Calculations on [AgI(H$_{2}$O)] in aqueous solution (linear coordination, spin singlet) with ωB97M-V/SMD//B3LYP-D4 with no outer waters yield an IAO net charge q(Ag) of 0.61 e, an IAO charge q(I) of the ligand atom of -0.71 e, an intrinsic atomic orbital (IAO) charge of the aqua ligand of 0.09 e and a charge of the most positive hydrogen atom in the intrinsic atomic orbital basis of 0.437 e.